ordered AuInTe1.75Se0.25 [Cm] / hybrid DFT (HSE06) / average distance between Te and its 3 nearest neighbours: 2.758 Å / average distance between Se and its 3 nearest neighbours: 2.596 Å
GaAlSTeSe [P1] / DFT (r2SCAN) / average distance between Te and its 3 nearest neighbours: 2.642 Å
HfZrTiTeSe5 [Cm] / r²SCAN+D3(BJ) / average distance between Te and its 3 nearest neighbours: 2.838 Å / average distance between Se and its 3 nearest neighbours: 2.639 Å
TiCr2Te2S4 [Cm] / rVV10 / average distance between Te and its 3 nearest neighbours: 2.814 Å / average distance between S and its 3 nearest neighbours: 2.379 Å
W4S6TeSe [Pm] / r²SCAN+D3(BJ) / average distance between Te and its 3 nearest neighbours: 2.699 Å / average distance between Se and its 3 nearest neighbours: 2.518 Å
VIr2Te3Se3 [Cm] / DFT (r2SCAN) / average distance between Te and its 3 nearest neighbours: 2.646 Å / average distance between Se and its 3 nearest neighbours: 2.549 Å
V3Te2Se4 [Cm] / r²SCAN+D3(BJ) / average distance between Te and its 3 nearest neighbours: 2.693 Å / average distance between Se and its 3 nearest neighbours: 2.474 Å
Sn2TiTe3Se3 [P1] / rev-vdW-DF2 / average distance between Te and its 3 nearest neighbours: 2.949 Å
Zr3S2Te2Se2 [P1] / r²SCAN+D3(BJ) / average distance between Te and its 3 nearest neighbours: 2.908 Å
Pd4TeSe3I8 [Cm] / r²SCAN+D3(BJ) / average distance between Te and its 3 nearest neighbours: 2.758 Å / average distance between Se and its 3 nearest neighbours: 2.522 Å
NiNb2S4TeSe [P-1] / r²SCAN+D3(BJ) / average distance between Te and its 3 nearest neighbours: 2.708 Å
In2Ga4Te3SSe2 [Cm] / r²SCAN+D3(BJ) / average distance between Te and its 3 nearest neighbours: 2.706 Å / average distance between S and its 3 nearest neighbours: 2.468 Å
Sn2Ge4Te5S [Pm] / DFT (PBEsol) / average distance between Te and its 3 nearest neighbours: 2.827 Å / average distance between S and its 3 nearest neighbours: 2.550 Å
Pb3Hg3SeTeS4 [Cm] / DFT (r2SCAN) / average distance between Te and its 3 nearest neighbours: 2.946 Å / average distance between S and its 3 nearest neighbours: 2.660 Å
ordered InTe0.5S0.5 [Pmn2_1] / DFT (PBEsol) / average distance between Te and its 3 nearest neighbours: 2.854 Å
ZrNbSn2Te2Se6 [Pm] / r²SCAN+D3(BJ) / average distance between Te and its 3 nearest neighbours: 2.915 Å / average distance between Se and its 3 nearest neighbours: 2.703 Å